{"compound": "Ce-doped polar orthorhombic ZrO₂ (Pca2₁) with Ce on 12.5% of cation sites", "system": "(111)-oriented film at 0% biaxial strain, single Zr₂₈Ce₄O₆₄ special quasirandom structure, lowest unconstrained polarization-switching path found for 32 formula units", "method": "PBEsol", "remark": "not checked against measurements", "polarisation switching barrier [meV per formula unit]": 18.8}
{"compound": "Na and Al co-doped wurtzite ZnO (4.17% and 4.17% of cation sites, respectively)", "system": "stress-free, single Zn₄₄Na₂Al₂O₄₈ special quasirandom structure, collective polarization reversal through the hexagonal-BN-like intermediate", "method": "LDA", "remark": "not checked against measurements", "polarisation switching barrier [meV per formula unit]": 107.4, "energy difference between the reversed and initial states at fixed dopant positions [meV per formula unit]": 1.5, "c-axis spontaneous polarization, half the polarization change on switching [μC/cm2]": 87.8}
{"compound": "wurtzite GaN with Be on 4.17% of the cation sites and Ge on 4.17% of the cation sites", "system": "stress-free, one quasi-random Ga44Be2Ge2N48 cell, uniform polarization reversal through the layered hexagonal structure", "method": "HSE06 on r²SCAN+rVV10 geometries", "remark": "not checked against measurements", "polarisation switching barrier [meV per formula unit]": 478.7}
{"compound": "polar orthorhombic (Pca21) Hf₀.₅Zr₀.₅O₂ with N on 3.12% of the anion sites and F on 3.12% of the anion sites", "system": "zero stress, single Hf₁₆Zr₁₆O₆₀N₂F₂ SQS, homogeneous polarization switching via the tetragonal phase", "method": "r²SCAN", "remark": "not checked against measurements", "polarisation switching barrier [meV per formula unit]": 65.8, "energy difference between the reversed and initial states at fixed dopant positions [meV per formula unit]": 0.8, "c-axis spontaneous polarization, half the polarization change on switching [μC/cm2]": 49.2}
{"compound": "polar orthorhombic (Pca21) HfO2 with Sc on 12.5% of the cation sites and compensating vacancies on 3.12% of the O sites", "system": "(001) film at 0% biaxial strain, one quasi-random Hf28Sc4O62 cell, uniform polarization reversal with oxygen crossing the cation planes, through Pbcm", "method": "HSE06 on r²SCAN+rVV10 geometries", "remark": "not checked against measurements", "polarisation switching barrier [meV per formula unit]": 180.0}
{"compound": "Mg and Zr co-doped wurtzite AlN (8.33% and 8.33% of cation sites, respectively)", "system": "(0001)-oriented film at +1% biaxial strain, single Al₄₀Mg₄Zr₄N₄₈ special quasirandom structure, lowest unconstrained polarization-switching path found for 48 formula units", "method": "PBEsol", "remark": "not checked against measurements", "polarisation switching barrier [meV per formula unit]": 73.0}
{"compound": "polar orthorhombic (Pca21) Hf0.5Zr0.5O2 with S on 1.56% of the anion sites", "system": "stress-free, one quasi-random Hf16Zr16O63S cell, uniform polarization reversal with oxygen crossing the cation planes, through Pbcm", "method": "r²SCAN", "remark": "not checked against measurements", "polarisation switching barrier [meV per formula unit]": 143.5, "energy difference between the reversed and initial states at fixed dopant positions [meV per formula unit]": 0.9, "c-axis spontaneous polarization, half the polarization change on switching [μC/cm2]": 65.7}
{"compound": "polar orthorhombic (Pca21) ZrO2 with La on 6.25% of the cation sites and compensating vacancies on 1.56% of the O sites", "system": "(001) film at -3% biaxial strain, one quasi-random Zr30La2O63 cell, lowest unconstrained path found for polarization reversal in 32 formula units", "method": "LDA", "remark": "not checked against measurements; the path passes a structure below both polar states", "polarisation switching barrier [meV per formula unit]": 25.3}
{"compound": "ZrO₂ (polar orthorhombic Pca2₁) doped with Lu on 6.25% of the cation sublattice and charge-balanced by vacancies on 1.56% of O sites", "system": "uniform switching with polar-spacer interchange, (001) film, ε_biax = -2%, one quasirandom Zr₃₀Lu₂O₆₃ cell", "method": "HSE06 on r²SCAN+rVV10 geometries", "remark": "not checked against measurements", "polarisation switching barrier [meV per formula unit]": 35.6}
{"compound": "Zn and Si co-doped wurtzite AlN (16.7% and 16.7% of cation sites, respectively)", "system": "ε = +2% (biaxial), (0001) film, Al₃₂Zn₈Si₈N₄₈ SQS supercell, collective wurtzite-to-wurtzite inversion via the layered-hexagonal geometry", "method": "r²SCAN+rVV10", "remark": "not checked against measurements", "polarisation switching barrier [meV per formula unit]": 381.9, "energy difference between the reversed and initial states at fixed dopant positions [meV per formula unit]": -0.1, "c-axis spontaneous polarization, half the polarization change on switching [μC/cm2]": 129.5}
{"compound": "polar orthorhombic (Pca21) HfO₂ with N on 3.12% of the anion sites and H on 3.12% of the anion sites", "system": "stress-free conditions, Hf₃₂O₆₀N₂H₂ computational cell, 32 formula units reversing polarization by the lowest-barrier unconstrained path located", "method": "LDA", "remark": "not checked against measurements", "polarisation switching barrier [meV per formula unit]": 58.6}
{"compound": "ZrO₂ (polar orthorhombic Pca2₁) doped with Ba on 6.25% of the cation sublattice and charge-balanced by vacancies on 3.12% of O sites", "system": "Zr₃₀Ba₂O₆₂ SQS (one configuration), (111) film strained biaxially by 0%, collective polarization reversal, anions crossing the cation planes, Pbcm-mediated", "method": "PBEsol", "remark": "not checked against measurements", "polarisation switching barrier [meV per formula unit]": 114.7, "energy difference between the reversed and initial states at fixed dopant positions [meV per formula unit]": 0.1, "c-axis spontaneous polarization, half the polarization change on switching [μC/cm2]": 60.3}
{"compound": "HfO₂ (polar orthorhombic Pca2₁) doped with Nd on 6.25% of the cation sublattice and charge-balanced by vacancies on 1.56% of O sites", "system": "(001)-oriented film at -2% biaxial strain, single Hf₃₀Nd₂O₆₃ special quasirandom structure, lowest unconstrained polarization-switching path found for 32 formula units", "method": "HSE06 on r²SCAN+rVV10 geometries", "remark": "not checked against measurements", "polarisation switching barrier [meV per formula unit]": 30.3}
{"compound": "Li and Hf co-doped wurtzite AlN (12.5% and 25% of cation sites, respectively)", "system": "stress-free, single Al₃₀Hf₁₂Li₆N₄₈ special quasirandom structure, collective polarization reversal through the hexagonal-BN-like intermediate", "method": "r²SCAN+rVV10", "remark": "not checked against measurements", "polarisation switching barrier [meV per formula unit]": 40.6, "energy difference between the reversed and initial states at fixed dopant positions [meV per formula unit]": 1.2, "c-axis spontaneous polarization, half the polarization change on switching [μC/cm2]": 101.3}
{"compound": "polar orthorhombic (Pca21) Hf₀.₅Zr₀.₅O₂ with La on 6.25% of the cation sites and Cl on 3.12% of the anion sites", "system": "no applied stress, one quasirandom Hf₁₅Zr₁₅La₂O₆₂Cl₂ supercell, lowest-energy route found for polarity inversion of 32 f.u., path unconstrained", "method": "r²SCAN", "remark": "not checked against measurements", "polarisation switching barrier [meV per formula unit]": 41.1}
{"compound": "polar orthorhombic (Pca21) Hf0.5Zr0.5O2 with Zn on 3.12% of the cation sites and compensating vacancies on 1.56% of the O sites", "system": "(111) film at 0% biaxial strain, one quasi-random Zr16Hf15ZnO63 cell, uniform polarization reversal with the polar and spacer layers swapping roles", "method": "HSE06 on r²SCAN+rVV10 geometries", "remark": "not checked against measurements", "polarisation switching barrier [meV per formula unit]": 52.4}
{"compound": "polar orthorhombic (Pca21) HfO2 with Sc on 3.12% of the cation sites and H on 1.56% of the anion sites", "system": "stress-free, one quasi-random Hf31ScO63H cell, uniform polarization reversal with oxygen crossing the cation planes, through Pbcm", "method": "HSE06 on r²SCAN+rVV10 geometries", "remark": "not checked against measurements", "polarisation switching barrier [meV per formula unit]": 193.5}
{"compound": "HfO₂ (polar orthorhombic Pca2₁) doped with Y on 6.25% of the cation sublattice and charge-balanced by vacancies on 1.56% of O sites", "system": "(111)-oriented film at 0% biaxial strain, single Hf₃₀Y₂O₆₃ special quasirandom structure, lowest unconstrained polarization-switching path found for 32 formula units", "method": "r²SCAN", "remark": "not checked against measurements", "polarisation switching barrier [meV per formula unit]": 44.2}
{"compound": "Zn and Ti co-doped wurtzite GaN (16.7% and 16.7% of cation sites, respectively)", "system": "ε = +2% (biaxial), (0001) film, Ga₃₂Zn₈Ti₈N₄₈ SQS supercell, collective wurtzite-to-wurtzite inversion via the layered-hexagonal geometry", "method": "r²SCAN+rVV10", "remark": "not checked against measurements", "polarisation switching barrier [meV per formula unit]": 311.5, "energy difference between the reversed and initial states at fixed dopant positions [meV per formula unit]": -0.4, "c-axis spontaneous polarization, half the polarization change on switching [μC/cm2]": 122.2}
{"compound": "HfO₂ (polar orthorhombic Pca2₁) doped with Mg on 6.25% of the cation sublattice and charge-balanced by vacancies on 3.12% of O sites", "system": "(111)-oriented film at 0% biaxial strain, single Hf₃₀Mg₂O₆₂ special quasirandom structure, lowest unconstrained polarization-switching path found for 32 formula units", "method": "PBEsol", "remark": "not checked against measurements", "polarisation switching barrier [meV per formula unit]": 36.2}
{"compound": "polar orthorhombic (Pca21) ZrO2 with Be on 3.12% of the cation sites and compensating vacancies on 1.56% of the O sites", "system": "(111) film at +2% biaxial strain, one quasi-random Zr31BeO63 cell, uniform polarization reversal through the tetragonal structure", "method": "HSE06 on r²SCAN+rVV10 geometries", "remark": "not checked against measurements", "polarisation switching barrier [meV per formula unit]": 33.5}
{"compound": "Hf₀.₂₅Zr₀.₇₅O₂ (polar orthorhombic Pca2₁) doped with Sc on 6.25% of the cation sublattice and charge-balanced by vacancies on 1.56% of O sites", "system": "zero stress, single Zr₂₃Hf₇Sc₂O₆₃ SQS, homogeneous polarization switching via the tetragonal phase", "method": "LDA", "remark": "not checked against measurements", "polarisation switching barrier [meV per formula unit]": 30.1, "energy difference between the reversed and initial states at fixed dopant positions [meV per formula unit]": 3.7, "c-axis spontaneous polarization, half the polarization change on switching [μC/cm2]": 52.2}
{"compound": "ZrO₂ (polar orthorhombic Pca2₁) doped with Gd on 12.5% of the cation sublattice and charge-balanced by vacancies on 3.12% of O sites", "system": "uniform switching with polar-spacer interchange, (001) film, ε_biax = +2%, one quasirandom Zr₂₈Gd₄O₆₂ cell", "method": "HSE06 on r²SCAN+rVV10 geometries", "remark": "not checked against measurements; a more distorted form of the stress-free polar phase is lower", "polarisation switching barrier [meV per formula unit]": 19.1}
{"compound": "HfO₂ (polar orthorhombic Pca2₁) doped with La on 6.25% of the cation sublattice and charge-balanced by vacancies on 1.56% of O sites", "system": "(001) epitaxial film, biaxial strain of +1%, alloy modelled by one Hf₃₀La₂O₆₃ SQS, spatially uniform switching via a tetragonal structure", "method": "LDA", "remark": "not checked against measurements; the tetragonal structure is no minimum here, so the path may pass by others", "polarisation switching barrier [meV per formula unit]": 75.5, "energy difference between the reversed and initial states at fixed dopant positions [meV per formula unit]": 40.0, "c-axis spontaneous polarization, half the polarization change on switching [μC/cm2]": 47.5}
{"compound": "ZrO₂ (Pca2₁)", "system": "film orientation (101), biaxial strain -2%, switching mode uniform, path via Pbcm with O through the cation planes", "method": "PBEsol", "remark": "not checked against measurements", "polarisation switching barrier [meV per formula unit]": 113.7, "c-axis spontaneous polarization, half the polarization change on switching [μC/cm2]": 64.1}
{"compound": "Hf₀.₅Zr₀.₅O₂ (polar orthorhombic Pca2₁) doped with Sc on 12.5% of the cation sublattice and charge-balanced by vacancies on 3.12% of O sites", "system": "Hf₁₄Zr₁₄Sc₄O₆₂ SQS (one configuration), (111) film strained biaxially by 0%, collective polarization reversal, anions crossing the cation planes, Pbcm-mediated", "method": "LDA", "remark": "not checked against measurements", "polarisation switching barrier [meV per formula unit]": 180.6, "energy difference between the reversed and initial states at fixed dopant positions [meV per formula unit]": 17.6, "c-axis spontaneous polarization, half the polarization change on switching [μC/cm2]": 75.6}
{"compound": "ZrO₂ (polar orthorhombic Pca2₁) doped with Ca on 6.25% of the cation sublattice and charge-balanced by vacancies on 3.12% of O sites", "system": "Zr₃₀Ca₂O₆₂ SQS (one configuration), (111) film strained biaxially by 0%, collective polarization reversal, anions crossing the cation planes, Pbcm-mediated", "method": "r²SCAN", "remark": "not checked against measurements; the polar phase is strongly distorted", "polarisation switching barrier [meV per formula unit]": 160.2, "energy difference between the reversed and initial states at fixed dopant positions [meV per formula unit]": 8.2, "c-axis spontaneous polarization, half the polarization change on switching [μC/cm2]": 76.5}
{"compound": "HfO₂ (polar orthorhombic Pca2₁) doped with Gd on 6.25% of the cation sublattice and charge-balanced by vacancies on 1.56% of O sites", "system": "uniform switching with polar-spacer interchange, (111) film, ε_biax = +1%, one quasirandom Hf₃₀Gd₂O₆₃ cell", "method": "HSE06 on r²SCAN+rVV10 geometries", "remark": "not checked against measurements; may be too low, as this method's own top may lie elsewhere; another path to the same state is lower", "polarisation switching barrier [meV per formula unit]": 59.2}
{"compound": "ZrO₂ (polar orthorhombic Pca2₁) doped with Er on 6.25% of the cation sublattice and charge-balanced by vacancies on 1.56% of O sites", "system": "uniform switching with polar-spacer interchange, (001) film, ε_biax = 0%, one quasirandom Zr₃₀Er₂O₆₃ cell", "method": "LDA", "remark": "not checked against measurements", "polarisation switching barrier [meV per formula unit]": 31.5, "energy difference between the reversed and initial states at fixed dopant positions [meV per formula unit]": 16.6, "c-axis spontaneous polarization, half the polarization change on switching [μC/cm2]": 50.3}
{"compound": "Be and Si co-doped wurtzite AlN (25% and 25% of cation sites, respectively)", "system": "no applied stress, one quasirandom Al₂₄Be₁₂Si₁₂N₄₈ supercell, lowest-energy route found for polarity inversion of 48 f.u., path unconstrained", "method": "r²SCAN", "remark": "not checked against measurements", "polarisation switching barrier [meV per formula unit]": 83.5}
{"compound": "Mg and Si co-doped wurtzite AlN (8.33% and 8.33% of cation sites, respectively)", "system": "ε = +3% (biaxial), (0001) film, Al₄₀Mg₄Si₄N₄₈ SQS supercell, collective wurtzite-to-wurtzite inversion via the layered-hexagonal geometry", "method": "PBEsol", "remark": "not checked against measurements", "polarisation switching barrier [meV per formula unit]": 178.3, "energy difference between the reversed and initial states at fixed dopant positions [meV per formula unit]": 2.2, "c-axis spontaneous polarization, half the polarization change on switching [μC/cm2]": 119.3}
{"compound": "polar orthorhombic (Pca21) HfO2 with Y on 6.25% of the cation sites and W on 3.12% of the cation sites", "system": "stress-free, one quasi-random Hf29Y2WO64 cell, uniform polarization reversal with the polar and spacer layers swapping roles", "method": "HSE06 on r²SCAN+rVV10 geometries", "remark": "not checked against measurements; may be too low, as this method's own top may lie elsewhere; another path to the same state is lower", "polarisation switching barrier [meV per formula unit]": 37.4}